DFT results

r2SCAN+U run on MnUSnO6 [P312] finished: net magnetic moment μ = 0.6 μB per atom